1. (110)-oriented Fe1 Ga1 Zr4 surface [P4/mcc], 9.1 Å thick: MACE-MPA-0 (machine-learned potential) specific surface energy 1.69 J m⁻²
2. (11-20)-oriented Au1 Bi1 Mg2 Pd4 surface [R-3m], 4.5 Å thick: DFT-PBEsol specific surface energy 1.04 J m⁻²
3. (110)-oriented Lu2 O7 Zr2 surface [C2/m], 10.9 Å thick: SevenNet-l3i5+D3(BJ) (machine-learned potential) specific surface energy 1.27 J m⁻²
4. (101)-oriented tetragonal U3Si surface, 4.8 Å thick: DFT-PBEsol specific surface energy 1.90 J m⁻²
5. (100)-oriented Mg1 Rb1 Sb1 surface [P4/nmm], 12.1 Å thick: DFT-r2SCAN specific surface energy 0.45 J m⁻²
6. (110)-oriented Au2 Cu1 Sn4 surface [C2/m], 11.6 Å thick: PET-MAD-S 1.6 (machine-learned potential) specific surface energy 0.73 J m⁻²
7. (100)-oriented Co1 Ge1 Nb1 surface [Pnma], 9.4 Å thick: DFT-r2SCAN specific surface energy 2.72 J m⁻²
8. (110)-oriented Pt4 Ta1 surface [I4/m], 13.3 Å thick: r²SCAN+SOC (remark: doubtful: it includes the strain energy of another functional's geometry) specific surface energy 2.27 J m⁻²
9. (11-20)-oriented Ga1 N1 Zr2 surface [R3m], 6.4 Å thick: DFT (LDA) (remark: doubtful: it includes the strain energy of another functional's geometry) specific surface energy 1.98 J m⁻²
10. (100)-oriented Fe2 Pd8 Sb1 surface [C2/m], 20.0 Å thick: DFT-PBEsol specific surface energy 2.07 J m⁻²
11. (110)-oriented Ca1 Cu1 Y2 surface [P4/mmm], 4.9 Å thick: DFT-PBEsol specific surface energy 0.82 J m⁻²
12. (10-10)-oriented Sn1 Te1 surface [P6_3/mmc], 11.2 Å thick: DFT-r2SCAN (remark: doubtful: this method may have relaxed the cell to another structure than the given one) specific surface energy 0.23 J m⁻²
13. (010)-oriented Ag1 Au1 Cu2 Sn2 surface [Cmcm], 6.3 Å thick: DFT-r2SCAN specific surface energy 0.56 J m⁻²
14. (010)-oriented ordered Mg0.2Hg0.8Te surface [R3m], 9.2 Å thick: DFT-PBEsol specific surface energy 0.21 J m⁻²
15. MgAg3Ga3 [R-3], (10-11) surface, 12.2 Å film: DFT-HSE06 (remark: doubtful: it includes the strain energy of another functional's geometry) specific surface energy 0.80 J m⁻²
16. ScPd4Au [Cmmm], (100) surface, 6.0 Å film: DFT-PBEsol specific surface energy 1.83 J m⁻²